Computed values

r2SCAN meta-GGA run on monoclinic La2CuS4 (P2_1/m) finished: unscreened plasma energy of free electrons = 2.93 eV, least unscreened plasma energy over polarisations = 0.06 eV, lowest plasmon = 15.58 eV, interband onset = 1.19 eV, sunlight absorbed by an opaque piece = 67 %, daylight through a 10 nm film = 69 %
r2SCAN meta-GGA run on Ca2Pd3Ga4Ge (P-4m2) finished: unscreened plasma energy of free electrons = 4.99 eV, least unscreened plasma energy over polarisations = 2.90 eV, lowest plasmon = 13.06 eV, plasmonic quality −ε1/ε2 at 633 nm = 0.65, sunlight absorbed by an opaque piece = 31 %, daylight through a 10 nm film = 31 %
r2SCAN meta-GGA run on trigonal Zr2O (P312) finished: unscreened plasma energy of free electrons = 2.13 eV, least unscreened plasma energy over polarisations = 1.36 eV, lowest plasmon = 14.94 eV, sunlight absorbed by an opaque piece = 47 %, daylight through a 10 nm film = 23 %, width of hyperbolic range = 0.00 eV
r²SCAN+rVV10 run on orthorhombic Sr3Pd4Bi4 (Immm) finished: unscreened plasma energy of free electrons = 3.41 eV, least unscreened plasma energy over polarisations = 2.69 eV, lowest plasmon = 11.12 eV, plasmonic quality −ε1/ε2 at 633 nm = 0.23, sunlight absorbed by an opaque piece = 51 %, daylight through a 10 nm film = 50 %